formula & space group & functional & G [GPa] & elastic modulus [GPa] & Poisson's ratio ν & density [g/cm^3] & bulk modulus −V(∂P/∂V) [GPa] & universal anisotropy index A^U \\
\hline
Y5Pt2In & I4/mcm & r²SCAN & 19.7 & 53.7 & 0.36 & 7.57 & 65.6 & 1.4 \\
Rh3IrGe4 & Pm & r²SCAN & 64.5 & 172 & 0.33 & 10.8 & 159 & 2.3 \\
RbAuPo & #51 & r²SCAN+rVV10 & 9.7 & 24.9 & 0.28 & 7.34 & 18.0 & 1.4 \\
HfVGa & #74 & r²SCAN & 80.0 & 197 & 0.23 & 9.81 & 122 & 0.30 \\
Zr$_{3}$Ni$_{4}$Sb$_{4}$ & #121 & r²SCAN & 68.7 & 172 & 0.25 & 7.47 & 117 & 0.04 \\
TiNi$_{9}$Sn$_{2}$ & #123 & r²SCAN & 89.7 & 233 & 0.30 & 9.27 & 195 & 0.59 \\
Ti$_{7}$Mn$_{2}$ & #12 & r²SCAN & 60.3 & 158 & 0.31 & 5.33 & 137 & 0.59 \\
Zn7Al2 & P-31m & r²SCAN & 27.6 & 75.1 & 0.36 & 6.39 & 88.5 & 2.1 \\
Ca$_{2}$Ni$_{4}$AlGe$_{3}$ & #115 & r²SCAN & 40.8 & 109 & 0.33 & 5.77 & 105 & 0.81 \\
NaP$_{4}$N$_{7}$ & #15 & r²SCAN & 83.8 & 203 & 0.21 & 3.08 & 113 & 0.58 \\
IrPdP & #129 & r²SCAN & 63.1 & 170 & 0.35 & 12.3 & 186 & 1.7 \\
Mn$_{4}$GaSiC$_{2}$ & #187 & r²SCAN & 85.4 & 221 & 0.29 & 6.54 & 177 & 0.05 \\